Simulation summary

Compound  System  Theory  Remark  Result
hydroxylated monoclinic ZrO₂ (001) facet with 7.5 μ-OH groups per nm²  C atom (in C7H12HfNO; bonded to 3 H and N; one of 2 alike) of the adsorbed product of the step O-Hf(C5H5)(NMe2)2* + H2O → O-Hf(C5H5)(NMe2)(OH)* + HNMe2 (earlier: HfCp(NMe2)3 binds at O-H and loses NMe2 as HNMe2), coverage 0.93 per nm²  r²SCAN on r²SCAN+rVV10 geometries  the product may have lower forms  Bader effective charge of carbon in the ground state 0.36 e; C Bader charge (core-hole state, incl. hole charge) -0.77 e; change in adsorbate Bader electron population from the ground state to the core-hole state (overestimates electron transfer) 0.14
clean (101) face of TiO₂ in the anatase structure  C atom (bonded to O and Mo; one of 6 alike) of intact adsorbed Mo(CO)6, coverage 0.86 per nm²  r²SCAN on r²SCAN+rVV10 geometries  -  Bader effective charge of carbon in the ground state 0.92 e; C Bader charge (core-hole state, incl. hole charge) 0.38 e; change in adsorbate Bader electron population from the ground state to the core-hole state (overestimates electron transfer) 0.07; initial-state ΔBE(C 1s) range across like atoms (max − min) 0.16 eV
adsorbate-free β-Ga₂O₃(010)  C atom (bonded to 2 H, C and S) of intact adsorbed EtSH, coverage 0.73 per nm²  r²SCAN on r²SCAN+rVV10 geometries  the surface is metastable, as it has a lower form; at best metastable, as a reacted form is lower  Bader effective charge of carbon in the ground state -0.09 e; C Bader charge (core-hole state, incl. hole charge) -1.08 e; change in adsorbate Bader electron population from the ground state to the core-hole state (overestimates electron transfer) 0.23
corundum (alumina)  C on the O site (CO), charge +4, atom: C with 2 O at 1.32 to 1.34 Å and 1 Al at 2.16 Å, part of the defect  DFT-r2SCAN  metastable, as the same atoms form a lower defect  ground-state partial charge on carbon from Bader analysis 0.92 e
4H-silicon carbide  Ti on the Si site paired with O on the C site (TiSi–OC), 4H polytype, charge 0, on the C site with 4 Si at 1.88 to 1.90 Å and the Si site with 4 C at 1.88 to 1.89 Å, atom: C with 3 Si at 1.86 to 1.88 Å and 1 Ti at 2.00 Å, 2.0 Å from the defect  DFT-r2SCAN  the ground state's spin is unsure  ground-state partial charge on carbon from Bader analysis -2.50 e; C Bader charge variation ΔQ with respect to the perfect lattice 0.23 e
clean Ge(100)-p(2×2) surface with asymmetric dimers  C atom (bonded to 2 F and C, and to Ge of the surface; C-F 1.37 Å, C-C 1.50 Å, C-surface Ge 2.05 Å) of intact adsorbed hexafluorobutadiene, coverage 0.78 per nm²  r²SCAN on r²SCAN+rVV10 geometries  -  Bader effective charge of carbon in the ground state 0.97 e; C Bader charge (core-hole state, incl. hole charge) 0.18 e; change in adsorbate Bader electron population from the ground state to the core-hole state (overestimates electron transfer) 0.50
α-cristobalite SiO₂(101) slab with single (Q3) silanols at a coverage of 4.9 nm⁻²  C atom (in C8H23OSb2Si2; bonded to 3 H and Si; one of 6 alike) of the adsorbed product of the step O-Sb(OEt)2* + Sb(SiMe3)3 → O-Sb(OEt)(Sb(SiMe3)2)* + SiMe3(OEt) (earlier: Sb(OEt)3 binds at O-H and loses OEt as EtOH), coverage 0.61 per nm²  r²SCAN on r²SCAN+rVV10 geometries  the product may have lower forms; less sure, as electrons probably drifted into a level that the hole pulls down  C Bader charge (core-hole state, incl. hole charge) -1.36 e; change in adsorbate Bader electron population from the ground state to the core-hole state (overestimates electron transfer) 0.07
clean TiN(100) slab  C atom (in C4H10AlO; bonded to 3 H and C; one of 2 alike) of the adsorbed product of the step AlMe2(OiPr) → AlMe(OiPr)* + Me*, coverage 0.86 per nm²  r²SCAN on r²SCAN+rVV10 geometries  the program warned about the relaxation's electronic state; the product may have lower forms; the hole is probably overscreened in this small cell; a charge-transfer final state, so the main line may lie higher  C Bader charge (core-hole state, incl. hole charge) -1.18 e; change in adsorbate Bader electron population from the ground state to the core-hole state (overestimates electron transfer) 0.65
clean bixbyite Y₂O₃(111) surface  C atom (in C5HF6O2; bonded to H and 2 C) of reacted hexafluoroacetylacetone (enol) (split into C5HF6O2 (on Y) and H (on O)), coverage 0.52 per nm²  r²SCAN on r²SCAN+rVV10 geometries  other products may be lower; less sure, as electrons probably drifted into a level that the hole pulls down  C Bader charge (core-hole state, incl. hole charge) -1.24 e; change in adsorbate Bader electron population from the ground state to the core-hole state (overestimates electron transfer) 0.23
adsorbate-free Ta (110) facet  C atom (in C2H6N; bonded to 3 H and N; one of 2 alike) of the adsorbed product of the step Hf(NMe2)4 → Hf(NMe2)3* + NMe2*, coverage 0.81 per nm²  r²SCAN on r²SCAN+rVV10 geometries  the product may have lower forms  Bader effective charge of carbon in the ground state 0.34 e; C Bader charge (core-hole state, incl. hole charge) -0.79 e; change in adsorbate Bader electron population from the ground state to the core-hole state (overestimates electron transfer) 0.57; initial-state ΔBE(C 1s) range across like atoms (max − min) 0.20 eV
adsorbate-free Cu (100) facet  C atom (in CH3In; bonded to 3 H and In) of reacted InMe3 (split into CH3In (on Cu) and 2 × CH3 (on Cu)), coverage 0.99 per nm²  r²SCAN on r²SCAN+rVV10 geometries  other products may be lower  Bader effective charge of carbon in the ground state -0.40 e
clean MgO(100) slab  C atom (bonded to 3 H and C; one of 6 alike) of intact adsorbed W(NtBu)2(NMe2)2, coverage 0.57 per nm²  r²SCAN on r²SCAN+rVV10 geometries  -  Bader effective charge of carbon in the ground state 0.07 e; C Bader charge (core-hole state, incl. hole charge) -1.13 e; change in adsorbate Bader electron population from the ground state to the core-hole state (overestimates electron transfer) 0.12; initial-state ΔBE(C 1s) range across like atoms (max − min) 0.19 eV